Simulation summary

According to r2SCAN+rVV10, Ba2TiNbO6 in Fm-3m, no. 225 has a magnetic moment per atom of 0.00 Bohr magnetons per atom.
According to r2SCAN meta-GGA, Bi8TiF6 in C2/m, no. 12 has a magnetic moment per atom of 0.00 Bohr magnetons per atom.
According to r2SCAN meta-GGA, SiB4O8 in I-42m has a magnetic moment per atom of 0.00 Bohr magnetons per atom.
At the HSE06 hybrid DFT level, CuCdGaS3 in Cm, no. 8 shows a magnetic moment per atom of 0.00 Bohr magnetons per atom.
At the r2SCAN+rVV10 level, NaAgGaAlO4 in P3m1, no. 156 shows a magnetic moment per atom of 0.00 Bohr magnetons per atom.
At the r2SCAN meta-GGA level, Cu4Zn5Al in P4/m, no. 83 shows a magnetic moment per atom of 0.00 Bohr magnetons per atom.
At the PBE0 level, Ac2Zr2TaNbO12 in P2, no. 3 shows a magnetic moment per atom of 0.00 Bohr magnetons per atom.
According to r2SCAN meta-GGA, Ta9Os8AuSn3Sb6 in P31m, no. 157 has a magnetic moment per atom of 0.00 Bohr magnetons per atom.
According to GGA-PBEsol, Ti6Sb2O in P-3m1, no. 164 has a magnetic moment per atom of 0.00 Bohr magnetons per atom.
According to r2SCAN meta-GGA, Sc7Ti2TaN10 in C2/m, no. 12 has a magnetic moment per atom of 0.00 Bohr magnetons per atom.
According to r2SCAN+U, Cu2Sc2Ge4O13 in P2_1/m, no. 11 has a magnetic moment per atom of 0.00 Bohr magnetons per atom.
According to r2SCAN meta-GGA, LaRu3B2 in P6/mmm, no. 191 has a magnetic moment per atom of 0.00 Bohr magnetons per atom.
According to GGA-PBEsol, Tc5Ge2As2 in C2/m, no. 12 has a magnetic moment per atom of 0.00 Bohr magnetons per atom.
According to r2SCAN meta-GGA, Sc2GaN3 in Cmc2_1, no. 36 has a magnetic moment per atom of 0.00 Bohr magnetons per atom.
According to r2SCAN meta-GGA, CaAg2Si2 in I4/mmm, no. 139 has a magnetic moment per atom of 0.00 Bohr magnetons per atom.
According to r2SCAN+rVV10, KPo4Te3 in P4/mmm, no. 123 has a magnetic moment per atom of 0.00 Bohr magnetons per atom.